With rev-vdW-DF2, we obtain for solid Fe(C11H16N)2 (C11H16N has SMILES c1cc[c-](CN2CCCCC2)c1) (molecular crystal, space group P21/c, Z = 2 in the primitive cell) an average Fe-C bond distance of 2.042 Å, a shortest intermolecular N···H distance of 2.40 Å, a shortest intermolecular C···H distance of 2.66 Å and a shortest intermolecular H···H distance of 2.12 Å.